compound; case; theory; remark; E_th (thermochemical, 0 K) [eV]
gas-phase dissociative electron attachment e⁻ + HfCl2(OMe)2 → HfCl(OMe)2 + Cl⁻; -; ωB97M-V//ωB97X-D3(BJ); not checked against measurements; 1.77
gas-phase dissociative electron attachment e⁻ + Si(iBu)Cl3 → SiCl3⁻ + iBu; -; B2GP-PLYP-D3(BJ)//ωB97X-D3(BJ); not checked against measurements; 1.00
electron-impact fragmentation of TiCl3I gas into the cation TiCl3⁺ and the atomic anion I⁻; -; CCSD(T)//ωB97X-D3(BJ); "not checked against measurements; some of this molecule's thresholds have a large triples correction"; 8.41
the gas-phase dissociative ionization e⁻ + AlMe2(hfac) → AlMe2 + hfac⁺ (rearranged) + 2 e⁻; hfac: hexafluoroacetylacetonato; B2GP-PLYP-D3(BJ)//ωB97X-D3(BJ); not checked against measurements; 16.11
the gas-phase ion-pair formation e⁻ + BH(NH3) → BH⁻ + NH3⁺ + e⁻; -; r2SCAN-D4//ωB97X-D3(BJ); "not checked against measurements; a ground state's spin is unsure"; 10.55
electron-impact fragmentation of IrH2Cl2 gas into the cation IrHCl2⁺ and the atomic anion H⁻; -; PBE0-D3(BJ)//ωB97X-D3(BJ); not checked against measurements; 11.65
electron-induced loss of a singly charged chlorine cation from gas-phase NbFCl2 leaving neutral NbFCl and 2 free electrons; -; PBE0-D3(BJ)//ωB97X-D3(BJ); not checked against measurements; 17.37
gas-phase ion-pair formation e⁻ + GaHMeCl → GaMeCl⁺ + H⁻ + e⁻; -; PBE0-D3(BJ)//ωB97X-D3(BJ); not checked against measurements; 9.58
gas-phase dissociative ionization e⁻ + SnMe2(SiH3) → SnMe2⁺ + SiH3 + 2 e⁻; -; CCSD(T)//ωB97X-D3(BJ); not checked against measurements; 9.37
gas-phase electron-impact dissociative ionization e + MoO2ClI → MoOClI⁺ + O + 2e; -; PBE0-D3(BJ)//ωB97X-D3(BJ); not checked against measurements; 14.70
gas-phase dipolar dissociation e⁻ + Si(GeH3)F3 → SiF3⁻ + GeH3⁺ + e⁻; -; CCSD(T)//ωB97X-D3(BJ); not checked against measurements; 9.01
gas-phase dissociative electron attachment e⁻ + SiF3(NEtMe) → SiF2(NEtMe)⁻ + F; -; r2SCAN-D4//ωB97X-D3(BJ); not checked against measurements; 5.24
gas-phase dissociative electron attachment e⁻ + CoCp(PH3) → CoCp⁻ + PH3; -; B2GP-PLYP-D3(BJ)//ωB97X-D3(BJ); "not checked against measurements; a structure keeps a stray imaginary mode"; 0.93
gas-phase dissociative ionization e⁻ + In(allyl)Me → InMe + allyl⁺ + 2 e⁻; -; ωB97M-V//ωB97X-D3(BJ); not checked against measurements; 8.53
gas-phase dissociative ionization e⁻ + dmbd → CH3C(CH2)C(CH)CH3 + H⁺ + 2 e⁻; parent molecule: 2,3-dimethyl-1,3-butadiene; B2GP-PLYP-D3(BJ)//ωB97X-D3(BJ); this method's mean absolute error is over its lab check's limit; 18.30
gas-phase dissociative ionization e⁻ + SbCl2(NHMe) → SbCl(NHMe) + Cl⁺ + 2 e⁻; -; r2SCAN-D4//ωB97X-D3(BJ); not checked against measurements; 16.54
gas-phase dissociative electron attachment e⁻ + BH(NHMe)2 → B(NHMe)2⁻ + H; -; PBE0-D3(BJ)//ωB97X-D3(BJ); not checked against measurements; 4.37
process e⁻ + SiOCl(OH) → SiOCl + OH⁻ (dissociative attachment, gas phase); -; ωB97M-V//ωB97X-D3(BJ); not checked against measurements; 3.54
reaction Ir(SiH3)(CO)(g) + e⁻ → Ir(SiH3)⁻(g) + CO(g); -; B2GP-PLYP-D3(BJ)//ωB97X-D3(BJ); not checked against measurements; 0.87
the gas-phase dissociative ionization e⁻ + CFI2 → CI2 + F⁺ + 2 e⁻; -; B2GP-PLYP-D3(BJ)//ωB97X-D3(BJ); not checked against measurements; 21.65
the gas-phase dissociative ionization e⁻ + GeMe2Et → GeMe2⁺ + C2H5 + 2 e⁻; -; r2SCAN-D4//ωB97X-D3(BJ); not checked against measurements; 9.59
dissociative electron attachment to gas-phase WO2I yielding O⁻ and WOI; -; r2SCAN-D4//ωB97X-D3(BJ); not checked against measurements; 5.83
gas-phase ion-pair formation e⁻ + SiMe2F → SiMeF⁺ + CH3⁻ + e⁻; -; r2SCAN-D4//ωB97X-D3(BJ); not checked against measurements; 11.14
gas-phase electron-impact dissociative ionization e + IrBr(CO)3 → Ir(CO)3⁺ + Br + 2e; -; B2GP-PLYP-D3(BJ)//ωB97X-D3(BJ); not checked against measurements; 11.29
gas-phase dissociative ionization e⁻ + GeCl3(OPh) → GeCl3 + OPh⁺ + 2 e⁻; -; r2SCAN-D4//ωB97X-D3(BJ); not checked against measurements; 11.35
gas-phase dissociative ionization e⁻ + Si(NHtBu)2 → Si(NHtBu) + NHtBu⁺ (rearranged) + 2 e⁻; -; ωB97M-V//ωB97X-D3(BJ); not checked against measurements; 8.95
dissociative ionization of gaseous GaCl2(OCH2CF3) by electron impact to give rearranged GaCl(OCH2CF3)⁺, neutral Cl and 2 outgoing electrons; -; ωB97M-V//ωB97X-D3(BJ); not checked against measurements; 11.77
gas-phase ion-pair formation e⁻ + Ru(EtCp)(CO)2 → Ru(CO)2⁺ + EtCp⁻ + e⁻; -; B2GP-PLYP-D3(BJ)//ωB97X-D3(BJ); not checked against measurements; 10.31
gas-phase dissociative ionization e⁻ + CuCp(PF3) → Cu(PF3)⁺ + Cp + 2 e⁻; -; PBE0-D3(BJ)//ωB97X-D3(BJ); not checked against measurements; 10.25
gas-phase EI fragmentation pathway GaCl(NH2)2 + e⁻ → [GaCl(NH2)]⁺ + NH2 + 2e⁻; -; B2GP-PLYP-D3(BJ)//ωB97X-D3(BJ); not checked against measurements; 11.18
the gas-phase dissociative ionization e⁻ + SnH3(NHMe) → SnH3⁺ + NHMe + 2 e⁻; -; B2GP-PLYP-D3(BJ)//ωB97X-D3(BJ); not checked against measurements; 10.38
electron-induced loss of a singly charged chlorine cation from gas-phase CHCl2Br leaving neutral CHClBr and 2 free electrons; -; CCSD(T)//ωB97X-D3(BJ); -; 16.05